Q: What does transition-state theory on HSE06-D3(BJ)//r²SCAN+rVV10 give for the reaction C11H19O2* + H* → Hthd at a full inhibitor layer of 2,2,6,6-tetramethyl-3,5-heptanedione (enol) (bound by Hthd + OH* → C11H19O2* + H2O; 1.4 per nm²) on amorphous SiO2 with 4.1 OH per 100 Å² of surface (1.45 nm² cell) (remark: r2SCAN+rVV10 missed its lab check on layers' densities and losses; one patch of a glass that a learned potential made; the reference surface relaxed to a lower form; the slab has a lower form)?
A: The Arrhenius activation energy of the forward reaction at 250 °C is 2.54 eV, the log10(kf/s⁻¹) at 250 °C is -11.3, the log10 of the backward rate constant (s⁻¹) at 250 °C is 10.3, the Ea for desorption of the gaseous product (Arrhenius, 250 °C) is 1.09 eV and the log10 of the rate coefficient for desorption of the gaseous product in s⁻¹ at 250 °C is 7.0.

Task: estimate the PBE0-D3(BJ)//ωB97X-D3(BJ) result for the WOCl2 + Cl⁺ + 2e⁻ channel in the electron ionization of gas-phase WOCl3 (remark: not checked against measurements; a ground state's spin is unsure).
Answer: thermodynamic threshold energy at 0 K 16.76 eV

Q: What does HSE06 on r²SCAN geometries give for an O atom (bonded to 2 Ga and 1 Zn; 3.01 Å from the defect) at an O vacancy (charge 0; the missing O was bonded to 2 Ga and 1 Zn; nearest metals Ga at 1.5 Å, Ga at 1.8 Å, Ga at 3.2 Å, Zn at 3.3 Å and Zn at 3.4 Å) in amorphous In-Ga-Zn-O (In:Ga:Zn = 1:1:2) (remark: such values missed their lab check; a learned potential made the glass; includes a lasting rearrangement of the glass)?
A: The C_Q (e²qQ/h) of ¹⁷O is -4.32 MHz.

Q: What does r²SCAN with HSE06 band edges give for Er on Si's site in zinc-blende GeSi in F-43m (remark: not converged with the cell's size; a charge may not be stable; this method missed its lab check on levels)?
A: The no-phonon line energy for electron trapping by the defect in charge state 0 is 0.61 eV, the structural relaxation energy after a defect of charge 0 captures an electron is 0.25 eV, the avg. phonon energy (e⁻ capture at q = 0) is 17 meV, the lower limit on the Huang–Rhys factor for electron capture by a center of charge 0 is 14.6, the classical electron capture barrier for charge state 0 is 0.14 eV and the full width at half maximum of the emission band at 300 K for electron capture at charge 0 is 0.27 eV.

Q: What does vdW-DF2 give for HNEtMe adsorbed on bare Mo(110) (coverage 0.89 per nm², intact)?
A: The shortest N(adsorbate)-Mo(surface) bond length is 2.47 Å.

Q: What does optB88-vdW//rev-vdW-DF2 give for CH3CH2CHC adsorbed on Si-terminated ZrSi2(021) (axes c < a < b) (remark: the same calculation in rev-vdW-DF2 missed its lab check)?
A: The ΔE_form (ref. CH4(g) and H2(g)) is 3.11 eV.

Task: estimate the RPBE//rev-vdW-DF2 result for the reaction AlH(acac)* → Al(acac)* + H* on Al/Sc-terminated Al3Sc(111) (acac: acetylacetonate).
Answer: intrinsic activation energy of the surface step, from the adsorbed reactant 0.34 eV

Q: What does r²SCAN+rVV10 give for interstitial H in AlSb in F-43m?
A: The hydrogen Bader net charge at a total defect charge of +1 is -0.57 e and the hydrogen Bader net charge at a total defect charge of -1 is -0.84 e.

Q: What does DD-r²SCAN give for a defect pair of a missing Al atom and a substitutional Si impurity at the Al site in 2H-aluminum nitride (in its lowest form at each charge) (remark: not checked against measurements)?
A: The Ω_rel for q = -2 with EF at the valence-band maximum is 1.8 Å3, the relaxation volume in charge state -2 with the Fermi level at the conduction band minimum is -12.2 Å3, the strain derivative of the defect formation energy, dE_f/dε, for biaxial tension in the (001) plane, q = -2, EF at the VBM is -317 meV/%, the minimum ∂E_form/∂ε over orientations, uniaxial tension along [100] with lateral relaxation, charge state -2, Fermi level at Ev is -132 meV/% and the max ∂E_form/∂ε for [100] uniaxial stress, tension positive, maximum taken over orientations, charge state q = -2, εF = VBM is -101 meV/%.

Task: estimate the r²SCAN+rVV10 result for a wurtzite-phase GaN (0001) layer between two grounded Si-terminated NiSi2 (111) contacts (8 cation planes thick, fluorite-type NiSi2 strained to fit the film, abrupt single-domain model) (remark: not checked against measurements; carriers spilled into the film in r2SCAN+rVV10, so barriers and fields reflect a pinned band edge, not the interface).
Answer: out-of-plane zero-field polarization of the structure at the film center, relative to the layered hexagonal phase 136.5 μC cm⁻² and electric flux density at the center of the film 139.8 μC cm⁻²

Task: estimate the r²SCAN+rVV10 result for MeOH adsorbed on Si(111), with one Cl on each top Si atom (coverage 0.87 per nm², intact) (remark: not checked against measurements).
Answer: E_ads (negative for stable adsorption) -0.22 eV

Task: estimate the r²SCAN on r²SCAN+rVV10 geometries result for a Cl atom (bonded to Al, and to Ru of the surface; one of 2 alike) of intact adsorbed AlCl3 on bare Ru(0001) (coverage 0.99 per nm²) (remark: at best metastable, as a reacted form is lower).
Answer: ground-state partial charge on Cl from Bader analysis -0.68 e, Bader charge on Cl in the core-hole state, including the charge of the hole -0.09 e and Bader electron gain ΔN of the adsorbate in response to core ionization (overestimates the transferred charge) 0.56